Computed values

According to r²SCAN, orthorhombic Ru2Ir (Cmcm, orthorhombic) has a mean Bader charge (Ru) of 0.17 e and a mean Bader charge (Ir) of -0.33 e.
At the r2SCAN+rVV10 level, triclinic C2H10ClFeN6O3S2 (P-1, triclinic) shows a mean Bader charge (Cl) of -0.76 e.
According to r²SCAN, tetragonal TiMoGa (I4/mmm, tetragonal) has a mean Bader charge (Ti) of 1.28 e, a mean Bader charge (Mo) of -0.13 e and a mean Bader charge (Ga) of -1.16 e.
According to r2SCAN+U, monoclinic Zn4Ni5Te3O18 (C2/c, monoclinic) has a mean Bader charge (Zn) of 1.37 e, a mean Bader charge (Ni) of 1.36 e, a mean Bader charge (Te) of 3.40 e and a mean Bader charge (O) of -1.25 e.
According to r2SCAN+U, monoclinic Sr3LaCo2O8 (Cm, monoclinic) has a mean Bader charge (Sr) of 1.59 e, a mean Bader charge (La) of 2.11 e, a mean Bader charge (Co) of 1.67 e and a mean Bader charge (O) of -1.28 e.
According to r²SCAN, orthorhombic Mg6Au2Al (Immm, orthorhombic) has a mean Bader charge (Mg) of 1.43 e, a mean Bader charge (Au) of -3.27 e and a mean Bader charge (Al) of -2.02 e.
According to r²SCAN, hexagonal Zr3Ti2Ga3 (P6_3/mcm, hexagonal) has a mean Bader charge (Zr) of 1.09 e, a mean Bader charge (Ti) of 1.05 e and a mean Bader charge (Ga) of -1.79 e.
According to r²SCAN, monoclinic Zr(C2O4)(OH)2 (C2/c, monoclinic) has a mean Bader charge (Zr) of 2.77 e, a mean Bader charge (H) of 0.64 e, a mean Bader charge (C) of 1.75 e and a mean Bader charge (O) of -1.26 e.
At the r2SCAN+rVV10 level, orthorhombic ordered BaTe0.8Se0.2 (Immm, orthorhombic) shows a mean Bader charge (Ba) of 1.42 e, a mean Bader charge (Te) of -1.41 e and a mean Bader charge (Se) of -1.46 e.
According to r2SCAN+rVV10, triclinic (H6IO6)(HSO4) (P-1, triclinic) has a mean Bader charge (H) of 0.66 e, a mean Bader charge (S) of 4.06 e, a mean Bader charge (I) of 3.69 e and a mean Bader charge (O) of -1.24 e.
According to r2SCAN+rVV10, Sn3(BF4)F5 (P21/c) has a mean Bader charge (Sn) of 1.64 e, a mean Bader charge (B) of 2.52 e and a mean Bader charge (F) of -0.83 e.
At the r²SCAN level, monoclinic Sc6CS2 (P2_1/c, monoclinic) shows a mean Bader charge (C) of -2.37 e and a mean Bader charge (S) of -1.85 e.
At the r2SCAN+rVV10 level, tetragonal C16H20Fe4MoN4O20 (I-42m, tetragonal) shows a mean Bader charge (N) of -1.16 e, a mean Bader charge (H) of 0.17 e, a mean Bader charge (Fe) of 1.75 e, a mean Bader charge (Mo) of 2.69 e, a mean Bader charge (C) of 1.00 e and a mean Bader charge (O) of -1.23 e.
According to r²SCAN, tetragonal MnPtZnGa (I-4m2, tetragonal) has a mean Bader charge (Mn) of 0.73 e, a mean Bader charge (Pt) of -1.32 e, a mean Bader charge (Zn) of 0.30 e and a mean Bader charge (Ga) of 0.28 e.
At the r²SCAN level, Zr6Co2Ag (Immm) shows a mean Bader charge (Zr) of 0.95 e, a mean Bader charge (Co) of -1.98 e and a mean Bader charge (Ag) of -1.73 e.
According to r²SCAN, rhombohedral Ti8C5 (R-3m, rhombohedral) has a mean Bader charge (Ti) of 1.29 e and a mean Bader charge (C) of -2.06 e.
At the r2SCAN+rVV10 level, trigonal Sr2CdBr6 (P-3, trigonal) shows a mean Bader charge (Sr) of 1.61 e, a mean Bader charge (Cd) of 1.11 e and a mean Bader charge (Br) of -0.72 e.
According to r2SCAN+rVV10, hexagonal SrPd3Bi3 (P6_3/m, hexagonal) has a mean Bader charge (Sr) of 1.40 e, a mean Bader charge (Pd) of -0.65 e and a mean Bader charge (Bi) of 0.18 e.
At the r²SCAN level, hexagonal Ti2FeGa3 (P6_3/mmc, hexagonal) shows a mean Bader charge (Ti) of 1.14 e, a mean Bader charge (Fe) of -0.52 e and a mean Bader charge (Ga) of -0.58 e.
At the r²SCAN level, hexagonal MoPdP2 (P6_3/mmc, hexagonal) shows a mean Bader charge (Mo) of 0.97 e, a mean Bader charge (Pd) of 0.05 e and a mean Bader charge (P) of -0.51 e.
At the r²SCAN level, hexagonal Nb4InAlC2 (P-6m2, hexagonal) shows a mean Bader charge (Nb) of 1.14 e, a mean Bader charge (In) of -0.51 e, a mean Bader charge (Al) of -0.31 e and a mean Bader charge (C) of -1.86 e.
At the r2SCAN+rVV10 level, rhombohedral Ba3Zr2S6 (R-3c, rhombohedral) shows a mean Bader charge (Ba) of 1.45 e, a mean Bader charge (Zr) of 1.92 e and a mean Bader charge (S) of -1.36 e.
According to r²SCAN, orthorhombic BaLaGe (Cmcm, orthorhombic) has a mean Bader charge (Ba) of 1.06 e, a mean Bader charge (La) of 0.93 e and a mean Bader charge (Ge) of -1.99 e.
According to r²SCAN, tetragonal Pt15CuZn4 (P4/mmm, tetragonal) has a mean Bader charge (Pt) of -0.25 e, a mean Bader charge (Cu) of 0.52 e and a mean Bader charge (Zn) of 0.82 e.
According to r²SCAN, tetragonal BaNiIn6 (P4/mmm, tetragonal) has a mean Bader charge (Ba) of 1.20 e, a mean Bader charge (Ni) of -0.52 e and a mean Bader charge (In) of -0.11 e.
According to r²SCAN, monoclinic MoZn13 (C2/m, monoclinic) has a mean Bader charge (Mo) of -0.01 e and a mean Bader charge (Zn) of 0.00 e.
At the r²SCAN level, Ni3Ir (Cmmm) shows a mean Bader charge (Ni) of 0.16 e and a mean Bader charge (Ir) of -0.47 e.
At the r²SCAN level, monoclinic antimony(V) oxide (Sb2O5) (C2/c, monoclinic) shows a mean Bader charge (Sb) of 3.12 e and a mean Bader charge (O) of -1.25 e.
At the r2SCAN+rVV10 level, rhombohedral Y4P2Se (R-3m, rhombohedral) shows a mean Bader charge (Y) of 1.41 e, a mean Bader charge (P) of -2.08 e and a mean Bader charge (Se) of -1.49 e.
At the r²SCAN level, monoclinic Sc2NiPdSb2 (Pm, monoclinic) shows a mean Bader charge (Sc) of 1.58 e, a mean Bader charge (Ni) of -0.81 e, a mean Bader charge (Pd) of -1.15 e and a mean Bader charge (Sb) of -0.60 e.
At the r²SCAN level, tetragonal americium oxybromide (AmOBr) (P4/nmm, tetragonal) shows a mean Bader charge (Am) of 2.02 e, a mean Bader charge (O) of -1.29 e and a mean Bader charge (Br) of -0.73 e.
According to r²SCAN, YZnGa (P63/mmc) has a mean Bader charge (Y) of 1.62 e, a mean Bader charge (Zn) of -0.57 e and a mean Bader charge (Ga) of -1.05 e.